- Ga4InN5 (#8), at 6 GPa: r²SCAN longest distance from Ga to its first shell of neighbours 1.952 Å, change in volume -3.046 %
- Ga3CuAgNi3 (#25), +0.75% biaxial strain in the (100) plane: r²SCAN longest distance from Ga to its first shell of neighbours 2.860 Å, strain normal to the (100) plane -0.786 %
- GaY (#63), +2% uniaxial strain along [100]: r²SCAN longest distance from Ga to its first shell of neighbours 2.597 Å, mean transverse strain -0.546 %
- InGa5Al2P2As6 (Fmm2), -1.5% biaxial strain in the (001) plane: r²SCAN longest distance from Ga to its first shell of neighbours 2.443 Å, strain normal to the (001) plane 1.373 %
- Sn4GaMg3 (#47), -1% biaxial strain in the (001) plane: r²SCAN longest distance from Ga to its first shell of neighbours 3.246 Å
- GaAlSTeSe (P1): r²SCAN longest distance from Ga to its first shell of neighbours 2.653 Å
- Ga4Al3N3As4 (Imm2): r²SCAN longest distance from Ga to its first shell of neighbours 2.382 Å